Formula  Space group  measured  Method  Result
KFePdF6  Pmma  -  HSE06  magnetic moment 0.00 μB per atom
CoTcCl6  R3  -  r2SCAN+U+rVV10  highest magnetic moment on any atom 2.64 Bohr magnetons; magnetization 0.00 T; magnetic energy difference ΔE = E_other − E_FM (lowest-energy other order) -18 meV per magnetic atom
hexagonal copper(II) sulfide  -  formation enthalpy -53 kJ/mol (hexagonal)  r2SCAN  E_form -0.28 eV/atom
Ag2FeGeSe4  I-42m  Ag2FeGeSe4 (phase not stated): formation enthalpy -228.7 kJ/mol, or -0.2963 eV/atom (298 K, first of two phase regions, EMF of galvanic cells)  r2SCAN  E_form -0.26 eV/atom
Pd2Cu5Sn  P4/mmm  -  r2SCAN  magnetic moment 0.00 μB per atom
HfMn2  Fd-3m  -  PBE  highest magnetic moment on any atom 0.86 Bohr magnetons; magnetization 0.40 T; Fermi-level spin polarization magnitude 29 %; magnetic energy difference ΔE = E_other − E_FM (lowest-energy other order) 13 meV per magnetic atom
RaBa2ScS4F  I4/mcm  -  r2SCAN  crystal density 4.61 g/cc; cohesion energy 5.03 eV/atom
GdCu2I5  I4/m  -  r2SCAN+rVV10  atomic volume 33.8 Å³ per atom